1. bimolecular gas-phase exchange MoO₂I₂ + Al(CH₃)₃ → MoO₂(CH₃)I + Al(CH₃)₂I: PBE0-D3(BJ)//ωB97X-D3(BJ) (remark: not checked against measurements) enthalpy change from reactants to products at 298 K -34.7 kJ/mol
2. Ga-doped monoclinic ZrO₂ (P21/c) with Ga on 6.25% of cation sites and charge-compensating vacancies on 1.56% of O sites, in-plane cell vectors of the polar phase's (001) plane scaled by -3% biaxial strain, own orientation of lowest energy, one special quasi-random Zr₃₀Ga₂O₆₃ cell: r2SCAN meta-GGA (remark: not checked against measurements) min(apc, bpc, cpc) 4.910 angstrom, intermediate edge length of the pseudocubic cell 5.122 angstrom, long-axis lattice parameter of the pseudocubic cell 5.447 angstrom
3. Ru deposition on an Ru(101̄5) substrate by thermal ALD with sequential exposures to Ru(C(CH2)3)(CO)₃ and NH₃, doses: 10 Pa for 2 s then 100 Pa for 10 s, with 5 s purges, tmm: trimethylenemethane: a mean-field microkinetic model on RPBE//rev-vdW-DF2 (worse than guessing on published processes) (remark: this model missed its lab check; every site acts as a step edge in the model; the precursor already loosens a ligand as it lands; the model has no sink for the precursor's carbon, so any that stays limits growth; no growth of Ru; that may be false, as this functional puts deposition too far uphill) net Ru GPC at 400 °C 0.13 atoms/nm²
4. breaking of the Si-O bond in a cluster model of SiO₂, Si(OSiH₃)(OH)₂-OH, on reaction with HF in the aqueous phase, with 3 extra explicit water molecules and 1 M etchant, via an associative route: LC-ωPBE-D3(BJ)/SMD//B3LYP-D4 (remark: this method missed its lab check) largest free energy barrier at 25 °C measured from the reactants or any preceding minimum 56.9 kJ/mol, log₁₀(k_TST/s⁻¹) per bond (25 °C, [etchant] = 1 M) 2.8